formula & space group & method & remark & conduction-band effective mass [m0] \\
\hline
TlInPbBr$_2$I$_2$ & Cm & DFT-LDA & - & 0.47 \\
In$_2$GaAlSb$_4$ & Amm2 & TASK & - & 0.05 \\
Sb$_2$S$_2$Se & R-3m & r2SCAN+rVV10 & - & 0.20 \\
CoSnCl$_6$ & R-3 & r2SCAN meta-GGA & - & 1.92 \\
CaZn$_3$Te$_4$ & P-4m2 & DFT-LDA & - & 0.12 \\
LiHf$_2$N$_3$ & P-3m1 & DFT-LDA & - & 0.60 \\
Cs$_3$Au$_2$Br & Immm & DFT-LDA & - & 0.45 \\
NaAg$_4$Cl$_5$ & I4/mmm & GFN1-xTB (tight binding) & - & 0.98 \\
SrCa$_2$TeSe$_2$ & Cm & DFT (PBEsol) & doubtful: it relaxed to a cell whose proportions differ from the given one's by over 8% & 0.36 \\
K$_3$PbSe$_3$ & C2/m & r2SCAN meta-GGA & - & 0.54 \\
InPbI$_2$Br & Cm & r2SCAN meta-GGA & - & 0.47 \\
Ba4N2ClI & R-3m & DFT (PBEsol) & - & 0.55 \\
AlBPSb & P3m1 & DFT-LDA & - & 0.26 \\
SrCaTe$_6$ & P-4 & AM05 & - & 0.16 \\
Sn$_3$Mg$_3$Se$_5$Te & P3m1 & DFT-LDA & - & 0.60 \\
Ca$_4$SeTe$_3$ & Cmmm & mBJ & doubtful & 0.42 \\
Ge$_4$S$_5$O$_3$ & P1 & HSE06 hybrid DFT & - & 0.51 \\
InAsS$_4$ & I-4 & r2SCAN meta-GGA & - & 0.88 \\
Cs$_2$Al$_2$As$_2$S & C2/m & DFT-LDA & - & 0.30 \\
GaNbO$_4$ & F-43m & r2SCAN meta-GGA & doubtful & 0.83 \\
PbCuAgGeS$_3$Se & P1 & DFT (PBEsol) & doubtful & 0.43 \\
InGeTe$_3$ & R-3 & r2SCAN+D3(BJ) & - & 0.11 \\
Zn$_2$SnGe$_2$O$_8$ & C2/m & DFT-LDA & - & 0.24 \\
SrPbSe$_2$ & P4/mmm & TASK & - & 0.19 \\
RbMgInBr$_6$ & P312 & PBEsol+D3(BJ) & - & 0.52 \\
Na2YBiO4 & P2/m & DFT-LDA & - & 0.42 \\
Sr2TiO4 & Pbam & r2SCAN+rVV10 & - & 1.73 \\
CsRbK$_2$ZnAs$_2$ & R3m & BLYP & - & 0.26 \\
KNbS$_2$ & P-6m2 & DFT (PBEsol) & - & 0.84 \\
Na$_2$LaBiS$_4$ & P2/m & WC & doubtful & 0.39 \\
Na$_2$Ag$_2$TiS$_4$ & C222 & HSE12s+SOC & - & 0.63 \\
Pb3Cd2S5 & R-3m & rev-vdW-DF2 & doubtful & 0.19 \\